Calculated properties

compound & symmetry & functional & remark & density of states within about 0.4 eV of the Fermi level [states/eV per atom] \\
\hline
Ag$_7$Al & P4/mmm & PBEsol & doubtful & 0.293 \\
Ca$_2$RhPdN & P4/mmm & PBEsol & - & 0.446 \\